Computed values

| crystal | functional | remark | barrier height for holes going from AlInP$_2$ to ZnSnP$_2$ [eV] | barrier height for electrons going from ZnSnP$_2$ to AlInP$_2$ [eV] |
|---|---|---|---|---|
| P$\bar{4}$m2 AlInP$_2$(100) [zincblende (110)] on an I$\bar{4}$2d ZnSnP$_2$(110) substrate | r2SCAN+rVV10 with dielectric-dependent hybrid r2SCAN band edges | not checked against measurements | -0.37 | 0.23 |